When NaCa2GaCl6 (space group No. 146) is calculated with r2SCAN+rVV10 shifted to the HSE06 gap, the direct absorption onset at α = 1 μm⁻¹ is 4.88 eV, the computed optical absorption onset relative to Eg is 0.01 eV, the direct absorption onset at α = 10 μm⁻¹ is 5.27 eV, the direct absorption coefficient at 589 nm is 0.00 per μm and the ideal solar conversion efficiency of a 0.5 micron thick PV cell without phonon-assisted absorption is 0.0 %.
When Ti4MnIr (space group No. 123) is calculated with r2SCAN meta-GGA, the imaginary dielectric function ε2 (interband only) at 3 eV is 18 and the imaginary dielectric function ε2 (interband only) at 5 eV is 11.
We ran r2SCAN meta-GGA on Mg5NiPd4 (space group No. 123) and found that its elastic constant C11 is 146 GPa, its elastic constant C12 is 69.1 GPa, its elastic constant C13 is 94.6 GPa, its elastic constant C33 is 124 GPa, its elastic constant C44 is 69.0 GPa and its elastic constant C66 is 53.2 GPa.
We ran r2SCAN meta-GGA on YCu2Al3 (space group No. 191) (remark: metallic, and in good metals electrons carry most of the heat) and found that its electronic thermal conductivity κe at 300 K estimated using the Wiedemann-Franz law is 51 W m⁻¹ K⁻¹, its B/G is 1.38, its compressional wave velocity is 6.53 km s⁻¹, its transverse sound velocity is 3.96 km s⁻¹, its average sound velocity is 4.38 km s⁻¹, its θD is 513 K and its minimum lattice thermal conductivity κ_min is 1.2 W m⁻¹ K⁻¹.
We ran r2SCAN meta-GGA on Y5Mg8Cu5 (space group No. 51) and found that its elastic constant C11 is 83.6 GPa, its elastic constant C12 is 51.8 GPa, its elastic constant C13 is 36.9 GPa, its elastic constant C22 is 73.8 GPa, its elastic constant C23 is 50.2 GPa and its elastic constant C33 is 85.5 GPa.
We ran r2SCAN meta-GGA on Sc2Zr3NbN6 (space group C2/m) and found that its Nb quadrupolar coupling constant CQ (absolute value) is 7.32 MHz and its highest NQR transition frequency for Nb is 1.17 MHz.
When Ni5AsSe2 (space group I4/mmm) is calculated with r2SCAN+rVV10, the elastic constant C11 is 145 GPa, the elastic constant C12 is 9.4 GPa, the elastic constant C13 is 34.8 GPa, the elastic constant C33 is 68.7 GPa, the elastic constant C44 is 30.1 GPa and the elastic constant C66 is 15.7 GPa.
When ScRhAgIn (space group No. 216) is calculated with r2SCAN meta-GGA, the shear modulus G is 37.5 GPa, the tensile modulus is 102 GPa, the Poisson's ratio σ is 0.36, the calculated density is 8.68 g/cc, the bulk modulus −V(∂P/∂V) is 126 GPa and the universal elastic anisotropy index is 1.6.
When Cs2Hf2O5 (space group C2/m) is calculated with r2SCAN meta-GGA, the mh at 13° to the (100) plane normal is 2.5 m_0, the valence-band hole effective mass at an angle of 13° to c is 3.5 m_0 and the hole effective mass along b is 16 m_0.
We ran r2SCAN meta-GGA on SrAg6Al6 (space group Immm) and found that its shear modulus G is 38.2 GPa, its tensile modulus is 99.6 GPa, its Poisson's ratio σ is 0.31, its calculated density is 6.37 g/cc, its bulk modulus −V(∂P/∂V) is 85.3 GPa and its universal elastic anisotropy index is 0.28.
We ran r2SCAN meta-GGA on Sc2Cu2Sb (space group No. 127) and found that its number of 3d electrons per scandium atom in filled states is 1.9, its band center ε_3d − EF of occupied Sc states is -1.90 eV, its number of 3d electrons per copper atom in filled states is 9.7, its band center ε_3d − EF of occupied Cu states is -3.51 eV, its number of 5s electrons per antimony atom in filled states is 1.6 and its band center ε_5s − EF of occupied Sb states is -10.14 eV.
We ran r2SCAN+rVV10 on K2Cu2ThTe4 (space group No. 12) and found that its atomic volume is 30.5 A^3/atom.
When K2YInCl6 (space group No. 146) is calculated with r2SCAN+rVV10, the elastic constant C11 is 30.8 GPa, the elastic constant C12 is 22.5 GPa, the elastic constant C13 is 15.2 GPa, the elastic constant C33 is 14.1 GPa, the elastic constant C44 is 5.9 GPa and the elastic constant C14 is -1.7 GPa.
We ran HSE06 hybrid DFT on TlSrGaF6 (space group No. 149) and found that its computed bandgap energy is 6.19 eV.
We ran r2SCAN meta-GGA on titanium sesquisulfide (space group No. 12) and found that its net spin moment is 0.00 μB/atom.
When VSb(SeO3)4 (space group No. 14) is calculated with r2SCAN meta-GGA, the energy above the ground-state hull is 0.0 meV atom⁻¹, the cohesive energy of the solid is 4.05 eV per atom, the calculated density is 4.28 g/cc and the ΔEf with SOC is -1.186 eV per atom. Measurements on VSb(SeO3)4 (Pa-3) find a density of 4.365 g/cm³ (X-ray diffraction).